- free-standing (111) slab of cubic (Fm-3m) ZrO$_2$ with 5 cation layers, 2 H$_2$O adsorbed on each surface per 45 Å² cell: PBEsol on r2SCAN+rVV10 geometries (remark: not checked against measurements; the film left that phase as it relaxed, and what it became depends on the search; sensitive to the arrangement of H) magnitude of the difference between its faces' vacuum levels 0.22 eV
- a free-standing (001) film of 2 cation layers cut from tetragonal (P42/nmc) HfO2, indexed on a 3.6 × 3.6 × 5.2 Å cell, with 2 H2O taken up on each face per 25 Å² cell: PBEsol on r2SCAN+rVV10 geometries (remark: not checked against measurements; the film left that phase as it relaxed, and what it became depends on the search; sensitive to the arrangement of H) magnitude of the difference between its faces' vacuum levels 0.01 eV
- free-standing (112) slab of tetragonal (P42/nmc) Hf$_{0.5}$Zr$_{0.5}$O$_2$ with 8 cation layers, indices based on a 3.6 × 3.6 × 5.2 Å unit cell, layered Hf/Zr ordering, 1 adsorbed H$_2$O per face, 37 Å² surface cell: PBEsol on r2SCAN+rVV10 geometries (remark: not checked against measurements; it may have no barrier to the lower form; sensitive to the arrangement of H; only metastable) magnitude of the difference between its faces' vacuum levels 0.22 eV